Computed values

[r²SCAN] InGaZnO4 (amorphous, low density, 5.24 g/cm³), In atom (bonded to 5 O; 3.68 Å from the defect) at an O vacancy (charge 0; the missing O was bonded to 1 Ga and 2 Zn; nearest metals Ga at 1.6 Å, Zn at 1.7 Å, Zn at 2.1 Å, Zn at 2.9 Å and Ga at 3.0 Å) (remark: not checked against measurements; a learned potential made the glass; includes a lasting rearrangement of the glass; with the core hole its sign may differ): initial-state In 1s binding-energy shift (relative to its element's mean in the defect-free film) = 0.18 eV, initial-state In 1s binding-energy shift (relative to the same atom without the defect) = 0.28 eV